ZrTiAs₂Te₂ [Imm2], (100) face, slab thickness = 3.6 Å; HISS; calculated Eg^dir 0.627 eV
SrSn₂Se₃ (strontium tin selenide) [P-3m1], (10-10) face, slab thickness = 3.7 Å; GW (G0W0 from r2SCAN); calculated Eg^dir 2.134 eV
Y₂SSeH₂ [P-3m1], (11-20) face, slab thickness = 5.6 Å; HSE06; calculated Eg^dir 2.606 eV
AgBSe2 [P-1], sheet, 1 layer; HSE06+D3; calculated Eg^dir 2.560 eV; hole conductivity effective mass (directional harmonic mean) 1.652 m₀
CdZn₂SeTe₂ [I-4m2], (100) face, slab thickness = 8.6 Å; HSE06; calculated Eg^dir 2.169 eV
PbSnSTe [Cm]; HISS; calculated Eg^dir 0.921 eV; hole conductivity effective mass (directional harmonic mean) 0.187 m₀
LaCuO₃ (lanthanum copper oxide) [Pbcm], (010) face, slab thickness = 12.6 Å; HISS; calculated Eg^dir 3.064 eV
W₃Mo₂S₅Se₅ [Cm], two-dimensional (2D) nanosheet, 1 monolayer; HSE06+D3(BJ); calculated Eg^dir 2.066 eV; hole conductivity effective mass (directional harmonic mean) 0.430 m₀
HgBiAs (mercury bismuth arsenide) [P3m1], (11-20) face, slab thickness = 10.2 Å; MS-B86bl; calculated Eg^dir 0.514 eV
lead hexafluorozirconate, (110)-oriented film, t ≈ 9 Å, outermost F atoms replaced with Cl; HSE06; calculated Eg^dir 5.546 eV
KTlSe3 [Cmc21], (110) surface, 18.0 Å film; HISS+SOC; calculated Eg^dir 1.666 eV
Rb₂NiSb₂ (rubidium nickel antimonide), (100)-oriented film, around 7 Å in thickness, indices relative to the ordered structure's axes, outermost Sb exchanged for Bi; HSE12; calculated Eg^dir 1.557 eV
ilmenite SnTiO₃, two-dimensional (2D) nanosheet, 1 monolayer; rVV10+U; calculated Eg^dir 2.999 eV
LiBa2CuP2 [P-6m2]; HSE06; calculated Eg^dir 1.264 eV; hole conductivity effective mass (directional harmonic mean) 0.237 m₀
Ca₂SCl₂ [R-3m], two-dimensional (2D) nanosheet, 3-layer; PBEsol+D3(BJ); calculated Eg^dir 4.135 eV
BaHOBr [Pnma], (010) face, slab thickness = 6.5 Å; PBEsol; calculated Eg^dir 4.271 eV